Computed values

We ran r²SCAN's bands with HSE06's correction to the gap (with spin-orbit coupling) on MgHg2Te3 (Cc, #9) (temperature: 300, doping: 20) and found that its calculated band gap (+) or band overlap (−) with spin–orbit coupling is 0.81 eV.

We ran r²SCAN's bands with HSE06's correction to the gap (with spin-orbit coupling) on K2CuVSe4 (Fddd, #70) (temperature: 300, doping: 20) and found that its calculated band gap (+) or band overlap (−) with spin–orbit coupling is 1.91 eV.

We ran r²SCAN's bands with HSE06's correction to the gap (with spin-orbit coupling) on SrCaGe (Pnma) (temperature: 300, doping: 20) and found that its calculated band gap (+) or band overlap (−) with spin–orbit coupling is 0.85 eV.

We ran r²SCAN's bands with HSE06's correction to the gap (with spin-orbit coupling) on ScRhTe (F-43m) (temperature: 300, doping: 20) and found that its calculated band gap (+) or band overlap (−) with spin–orbit coupling is 0.93 eV.

We ran r2SCAN on HfGeTe3 (Pnma) (temperature: 300, doping: 20) and found that its calculated band gap (+) or band overlap (−) with spin–orbit coupling is 0.18 eV.

We ran r²SCAN's bands with HSE06's correction to the gap (with spin-orbit coupling) on BeGeAs2 (I-42d, #122) (temperature: 300, doping: 20) and found that its calculated band gap (+) or band overlap (−) with spin–orbit coupling is 1.18 eV.

We ran r²SCAN's bands with HSE06's correction to the gap (with spin-orbit coupling) on Cu3TaTe4 (P-43m) (temperature: 300, doping: 20) and found that its calculated band gap (+) or band overlap (−) with spin–orbit coupling is 1.62 eV.

When TlAlTe2 (I4/mcm, #140) (temperature: 300, doping: 20) is calculated with r²SCAN's bands with HSE06's correction to the gap (with spin-orbit coupling), the calculated band gap (+) or band overlap (−) with spin–orbit coupling is 0.90 eV.